First-principles data

At the harmonic transition-state theory on RPBE//rev-vdW-DF2 level, the surface reaction SiH₃N(CH₃)₂_ad → SiH₂N(CH₃)₂_ad + H_ad on Si-terminated WSi₂(112) (tetragonal phase) in the presence of 14.5 coadsorbed F per nm² (supercell area of 1.24 nm²) (remark: the surface itself rearranges; the layer rearranges into a higher form than its reference, and a lower one may exist; the layer has a lower arrangement that the search missed; may include a further rebuilding of the surface; may be too fast, as any rise to the separated fragments isn't counted; the reactant is unbound in this method, so this means little) shows a log10 k_fwd (s⁻¹) at 200 °C of 0.8, a log10 k_fwd (s⁻¹) at 300 °C of 2.9 and a log10 k_fwd (s⁻¹) at 400 °C of 4.4.
According to harmonic transition-state theory on rev-vdW-DF2, the surface reaction MoO₂Br₂_ad → MoO₂Br_ad + Br_ad on Si-terminated MoSi₂(112) (tetragonal phase) in the presence of 8.1 coadsorbed Cl per nm² (supercell area of 1.24 nm²) (remark: this method missed its lab check on clean surfaces' barriers; the surface itself rearranges; an adsorbed state may be short-lived; the layer has a lower arrangement that the search missed; the barrier may be far too high, as the path may not begin at the reactant's lowest pose; the saddle has no imaginary mode on a rigid slab; the layer rearranges into a higher form than its reference, and a lower one may exist; may include a further rebuilding of the surface; may be too fast, as any rise to the separated fragments isn't counted) has a log10 k_fwd (s⁻¹) at 200 °C of -5.1, a log10 k_fwd (s⁻¹) at 300 °C of -2.3 and a log10 k_fwd (s⁻¹) at 400 °C of -0.2.
At the harmonic transition-state theory on r²SCAN+rVV10//rev-vdW-DF2 level, the reaction Ru(EtCp)2* → Ru(cyclo[C(CHCH3)CHCHCHCH])(EtCp)* + H* on Al-terminated RuAl(100) precovered with 1.9 (EtCp) per nm² (supercell area of 1.61 nm²) (remark: the same calculation in rev-vdW-DF2 missed its lab check on clean surfaces' barriers; the layer has a lower arrangement that the search missed; the layer rearranges into a higher form than its reference, and a lower one may exist; the search may have missed a lower arrangement of the layer; may be too fast, as any rise to the separated fragments isn't counted) shows a log10 k_fwd (s⁻¹) at 200 °C of -8.6, a log10 k_fwd (s⁻¹) at 300 °C of -5.0, a log10 k_fwd (s⁻¹) at 400 °C of -2.4 and a base-10 logarithm of the reaction probability per incident gas molecule at 300 °C, if not blocked by the layer of -14.7.
According to harmonic transition-state theory on rev-vdW-DF2, the reaction Mo(PhEt)2* → Mo(cyclo[C(CHCH3)CHCHCHCHCH])(PhEt)* + H* on Mo(110) precovered with 0.6 PhEt per nm² (1.75 nm² cell, PhEt: ethylbenzene) (remark: this method missed its lab check on clean surfaces' barriers; may be too fast, as any rise to the separated fragments isn't counted) has a log10 k_fwd (s⁻¹) at 200 °C of 10.6, a log10 k_fwd (s⁻¹) at 300 °C of 11.1 and a log10 k_fwd (s⁻¹) at 400 °C of 11.5.
According to harmonic transition-state theory on rev-vdW-DF2, the transfer of one hydrogen atom from HCOOH* to the surface, leaving HCOO*, on Rh(211) initially covered with 1.7 Cp rings/nm² (supercell area of 1.78 nm²) (remark: this method missed its lab check on clean surfaces' barriers; the search may have missed a lower arrangement of the layer) has a log10 k_fwd (s⁻¹) at 200 °C of 11.7, a log10 k_fwd (s⁻¹) at 300 °C of 12.0, a log10 k_fwd (s⁻¹) at 400 °C of 12.1 and a log10 of the site-normalized backward rate constant in s⁻¹ at unit coverages, 300 °C of 3.1.
At the harmonic transition-state theory on r²SCAN+rVV10//rev-vdW-DF2 level, the SiH₃Cl* → SiH₂Cl* + H* step on PtSi(011) with Si termination, axes b < a < c, and 17.7 Pt per nm² preadsorbed (supercell area of 1.58 nm²) (remark: the same calculation in rev-vdW-DF2 missed its lab check on clean surfaces' barriers; an adsorbed state may be short-lived; it may split as it lands; the path may rise further; only an estimate, as no saddle converged; further bonds break past the saddle) shows a log10 k_fwd (s⁻¹) at 200 °C of 13.0, a log10 k_fwd (s⁻¹) at 300 °C of 12.9 and a log10 k_fwd (s⁻¹) at 400 °C of 12.8.
At the harmonic transition-state theory on rev-vdW-DF2 level, the reaction SiH2I2* → SiHI2* + H* on Si-terminated Mo3Si(110) precovered with 7.4 Br per nm² (1.35 nm² cell) (remark: this method missed its lab check on clean surfaces' barriers; the layer rearranges into a higher form than its reference, and a lower one may exist; only an estimate, as no saddle converged) shows a log10 k_fwd (s⁻¹) at 200 °C of 3.9, a log10 k_fwd (s⁻¹) at 300 °C of 5.4 and a log10 k_fwd (s⁻¹) at 400 °C of 6.5.
At the harmonic transition-state theory on rev-vdW-DF2 level, Al(N(CH₃)₂)3* + NiCl₂* → Al(N(CH₃)₂)3Cl* + NiCl* on the Al-terminated NiAl(100) surface (remark: this method missed its lab check on barriers; close to its periodic image, so may depend on the cell's size) shows a log₁₀(k_1/s⁻¹), forward step, per site with θ = 1 for each adsorbed reactant, T = 200 °C of 1.9, a log₁₀(k_1/s⁻¹), forward step, per site with θ = 1 for each adsorbed reactant, T = 300 °C of 3.7, a log₁₀(k_1/s⁻¹), forward step, per site with θ = 1 for each adsorbed reactant, T = 400 °C of 4.9 and a log10 of the site-normalized backward rate constant in s⁻¹ at unit coverages, 300 °C of 6.5.
At the harmonic transition-state theory on RPBE//rev-vdW-DF2 level, the reaction SiH2CH2CHCH2* → CH2CHCH2* + SiH2* on Ni/Si-terminated NiSi(010) (axes b < a < c) shows a log10 k_fwd (s⁻¹) at 200 °C of 4.2, a log10 k_fwd (s⁻¹) at 300 °C of 5.8, a log10 k_fwd (s⁻¹) at 400 °C of 6.9 and a log10 of the site-normalized backward rate constant in s⁻¹ at unit coverages, 300 °C of 5.1.
According to harmonic transition-state theory on rev-vdW-DF2, H₂* → 2 H* on Cp-precovered Ir(111) (1.2 Cp/nm²) (supercell area of 1.61 nm²) (remark: this method missed its lab check on clean surfaces' barriers; the saddle is mainly another motion than the bond's breaking) has a log10 k_fwd (s⁻¹) at 200 °C of 11.0, a log10 k_fwd (s⁻¹) at 300 °C of 11.3, a log10 k_fwd (s⁻¹) at 400 °C of 11.5, a log10 of the site-normalized backward rate constant in s⁻¹ at unit coverages, 300 °C of 5.8 and a base-10 logarithm of the reaction probability per incident gas molecule at 300 °C, if not blocked by the layer of -1.0.
At the harmonic transition-state theory on optB88-vdW//rev-vdW-DF2 level, the dissociation of adsorbed SiH₃Cl into adsorbed SiH₃ and adsorbed Cl on the Si-terminated (111) surface of NiSi₂ precovered with 9.5 Cl per nm² (supercell area of 1.15 nm²) (remark: the same calculation in rev-vdW-DF2 missed its lab check on clean surfaces' barriers; the surface itself rearranges; the layer rearranges into a higher form than its reference, and a lower one may exist) shows a log10 k_fwd (s⁻¹) at 200 °C of -21.2, a log10 k_fwd (s⁻¹) at 300 °C of -15.6, a log10 k_fwd (s⁻¹) at 400 °C of -11.7, a log10 of the site-normalized backward rate constant in s⁻¹ at unit coverages, 300 °C of -2.5 and a base-10 logarithm of the reaction probability per incident gas molecule at 300 °C, if not blocked by the layer of -27.6.
According to harmonic transition-state theory on rev-vdW-DF2, the reaction Al(iPr-amd)Cl* → Al(iPr-amd)* + Cl* on Al-terminated Ni2Al3(10-11) (iPr-amd: N,N'-diisopropylacetamidinate) (remark: this method missed its lab check on barriers) has a log10 k_fwd (s⁻¹) at 200 °C of 2.9, a log10 k_fwd (s⁻¹) at 300 °C of 4.9, a log10 k_fwd (s⁻¹) at 400 °C of 6.3 and a log10 of the site-normalized backward rate constant in s⁻¹ at unit coverages, 300 °C of 6.3.
According to harmonic transition-state theory on rev-vdW-DF2, the reaction MoOBr3* → MoBr3* + O* on Si-terminated Mo5Si3(110) (remark: this method missed its lab check on barriers) has a log10 k_fwd (s⁻¹) at 200 °C of 10.3, a log10 k_fwd (s⁻¹) at 300 °C of 10.8, a log10 k_fwd (s⁻¹) at 400 °C of 11.1 and a log10 of the site-normalized backward rate constant in s⁻¹ at unit coverages, 300 °C of -0.3.
At the harmonic transition-state theory on RPBE//rev-vdW-DF2 level, the elementary step CH₃OH* → CH₃O* + H* on F-covered Ru(0001) with 11.8 preadsorbed F atoms per nm² (supercell area of 1.02 nm²) (remark: the barrier may be too high, as the path starts above the reactants' lowest state) shows a log10 k_fwd (s⁻¹) at 200 °C of -6.3, a log10 k_fwd (s⁻¹) at 300 °C of -2.8, a log10 k_fwd (s⁻¹) at 400 °C of -0.3, a log10 of the site-normalized backward rate constant in s⁻¹ at unit coverages, 300 °C of 7.1 and a base-10 logarithm of the reaction probability per incident gas molecule at 300 °C, if not blocked by the layer of -15.7.
According to harmonic transition-state theory on r²SCAN+rVV10//rev-vdW-DF2, the reaction Si2H6* → SiH3SiH2* + H* on Si-terminated MnP-type RhSi(011) (axes b < a < c) precovered with 4.4 PF3 per nm² (1.58 nm² cell) (remark: the same calculation in rev-vdW-DF2 missed its lab check on clean surfaces' barriers; an adsorbed state may be short-lived) has a log10 k_fwd (s⁻¹) at 200 °C of 12.0, a log10 k_fwd (s⁻¹) at 300 °C of 11.8, a log10 k_fwd (s⁻¹) at 400 °C of 11.7 and a log10 of the site-normalized backward rate constant in s⁻¹ at unit coverages, 300 °C of 8.0.
According to harmonic transition-state theory on rev-vdW-DF2, the reaction Cu(P(CH3)3)(acac)* → Cu(CH3C(O)CHC(CH2)O)(P(CH3)3)* + H* on Al-terminated θ-CuAl2(001) precovered with 21.9 Cu per nm² (1.83 nm² cell, acac: acetylacetonate) (remark: this method missed its lab check on clean surfaces' barriers; the surface itself rearranges; a bond is so stretched that an adsorbate may be little more than its pieces; the layer rearranges into a lower form than its reference; an adsorbed state may be short-lived; it may split as it lands; counts from the reactant's rearranged layer; the top may be too high, as its layer is in a higher form than the reactant's; the layer is metastable; may be too fast, as any rise to the separated fragments isn't counted) has a log10 k_fwd (s⁻¹) at 200 °C of 2.0, a log10 k_fwd (s⁻¹) at 300 °C of 3.7 and a log10 k_fwd (s⁻¹) at 400 °C of 4.9.